Simulation summary

At the HSE06 level, a palladium atom occupying a hafnium lattice site in m-hafnium dioxide (net spin 1 μB at charge -1 and 0 μB at charge -2, in a metastable form at charge -1) (remark: the host also self-traps holes; such energies were too low in their lab check) shows a vertical emission energy if radiative (hole capture at charge -2) of 0.98 eV and a vertical photoionization energy (hole release from charge -1) of 3.67 eV.